DFT results

HSE06 gives a Pb-for-Zn substitution (Pb_Zn) in B4 zinc(II) oxide (charge +1, spin 1/2, about C3v symmetry, nucleus: Zn with 4 O at 1.94 to 2.00 Å, 3.34 Å from the atom with the most spin, mean of 6 alike) (remark: the isotropic part lacks core polarization) an isotropic hyperfine coupling constant of ⁶⁷Zn of -1.46 MHz and an axial hyperfine parameter b(⁶⁷Zn) (where A∥ = a + 2b) of 0.23 MHz.